Calculated properties

At the HSE06-D3(BJ)//r2SCAN+rVV10 level, the etch step (*Si)SiH2F + H2O(g) → *SiH + SiH2F(OH)(g) (H2O breaking the last Si-Si back bond) on Si(111) surface with each topmost Si atom bonded to one H atom (1.15 nm² cell) (remark: not checked against measurements) shows an energy of adsorption before reaction (negative = favourable) of -0.19 eV, a net energy change from isolated reactants to isolated products of -0.64 eV, a reaction energy before product desorption (relative to isolated reactants) of -0.89 eV and an energy required to desorb the volatile reaction product of 0.26 eV.
At the ωB97M-V//r2SCAN+rVV10 level, the etch step (*O)3Si(OH) + H2O(g) → (*O)2Si(OH)2 + *OH (H2O breaking the Si-O back bond) on amorphous SiO₂ (4.1 OH/nm²) (at a site where one Si atom starts bonded to O at 1.59, O at 1.61, O at 1.64, O at 1.65 Å, 1.45 nm² cell) (remark: not checked against measurements; one patch of a glass that a learned potential made; one site of one small amorphous model; the surface is metastable, as it has a lower form) shows an adsorption energy of the reactant in the initial state, negative when bound of -0.67 eV, a reaction energy ΔEr from the isolated reactants to the product of -1.06 eV and a reaction energy relative to the separated reactants, at the most favorable site found of -1.23 eV.